Computed values

HSE06 predicts that the point defect Hf(Ti) in Ag2 Cu2 S4 Ti1 (space group I4̄2m, no. 121) (1 of 4 replaced) has a calculated widest gap near the Fermi level of 2.586 eV and a calculated gap between filled and empty levels of 2.586 eV.
MACE-MPA-0 (machine-learned potential) predicts that the (110) surface plane of Pb3 Se4 Sn1 (space group P4/mmm, no. 123) (d_slab = 6.1 Å) has a surface energy of 0.10 J/m².
PBEsol predicts that the (101̄0) surface plane of hexagonal close-packed Ba (d_slab = 15.0 Å) has a mean distance to the nearest neighbour of 4.272 Å, a distance between the film's outermost nuclei of 12.31 Å and a shortest distance between two atoms of 4.253 Å.
PBEsol gives a (10-10) film of LiLaAg2P2 (about 15 Å thick (on the ordered crystal's own axes), with In for the outermost Ag) a density of states within about 0.2 eV of the Fermi level of 0.224 states/eV per atom.
HSE06 predicts that the (100) surface plane of Mg3 S1 Se2 (space group Immm, no. 71) (d_slab = 3.8 Å) has a mean distance to the nearest neighbour of 2.419 Å, a distance between the film's outermost nuclei of 2.804 Å and a shortest distance between two atoms of 2.348 Å.
r2SCAN+D3(BJ)-ATM predicts that the (001) surface plane of La1 O1 (space group I4̄3m, no. 217) (d_slab = 11.1 Å) has a surface energy of 0.69 J/m².
r2SCAN gives the point defect Ga(Hg) in Hg1 Mn1 Te2 (space group R3̄m, no. 166) (1 of 7 replaced) (remark: doubtful: it relaxed to a cell whose proportions differ from the given one's by over 8%) a density of states within about 0.4 eV of the Fermi level of 0.443 states/eV per atom, a spin polarisation near the Fermi level of 30.54 %, a net spin moment of the cell of 27.55 μB and a largest spin moment on one atom of 4.199 μB.
vdW-DF2 gives the (101̄0) surface plane of Mn3 Ni1 (space group P6₃/mmc, no. 194) (d_slab = 12.8 Å) (remark: doubtful: it includes the strain energy of another functional's geometry) a surface energy of 2.07 J/m².